| formula | space group | case | theory | remark | defect formation energy [eV] |
|---|---|---|---|---|---|
| orthorhombic CsPbCl₃ | Pnma | neutral Kr interstitial (Krᵢ), 40 atoms per supercell, pure elements as reference | HSE06 | doubtful: it includes the strain energy of another functional's geometry | 0.90 |
| Pt₅Ag₇ | Pm | neutral missing Pt atom (V_Pt) (site 1 of 5), Ag-rich environment, 36 atoms per supercell | r2SCAN | - | 1.37 |
| SrAg₂Zn | R3m | neutral Ag self-interstitial (Agᵢ), 32 atoms per supercell, pure elements as reference | LDA | doubtful: it includes the strain energy of another functional's geometry | -0.15 |
| Pd₁₄AuBi | P4/mmm | neutral H interstitial (Hᵢ), 32 atoms per supercell, pure elements as reference | PBEsol | - | -0.36 |
| Y₄Ir₇Ge₆ | Im3̄m | neutral Ir-on-Y antisite defect (Ir_Y), 34 atoms per supercell, pure elements as reference | HSE06 | doubtful: it includes the strain energy of another functional's geometry | 4.73 |
| Zr₂TiRh₃ | Immm | neutral Rh-on-Zr antisite defect (Rh_Zr), 36 atoms per supercell, pure elements as reference | PBEsol | - | 1.67 |
| In₃AlN₃P | P3m1 | neutral missing P atom (V_P), 32 atoms per supercell, pure elements as reference | MACE-MPA-0 (machine-learned potential) | - | -0.19 |
| TeSe2 | C2 | neutral Te vacancy, 24-atom cell, Te-rich | LDA | doubtful: it includes the strain energy of another functional's geometry | 1.59 |
| ordered HfS₀.₆SeTe₀.₄ | P3m1 | neutral Se self-interstitial (Seᵢ), 45 atoms per supercell, pure elements as reference | HSE06+D3(BJ) | doubtful: it includes the strain energy of another functional's geometry | 1.43 |
| ordered BaMg₀.₅Zn₁.₅Ga₂ | P4̄m2 | neutral missing Zn atom (V_Zn) (5-fold site), 30 atoms per supercell, pure elements as reference | PET-MAD-S 1.6 (machine-learned potential) | - | 1.16 |
| Cr₂GaC | R3̄m | neutral missing Ga atom (V_Ga), 28 atoms per supercell, pure elements as reference | MACE-MPA-0 (machine-learned potential) | - | 1.83 |
| Ga2Al2P3As | Cmm2 | neutral P-on-As antisite, 32-atom cell, from the pure elements | WC | doubtful: it includes the strain energy of another functional's geometry | -0.26 |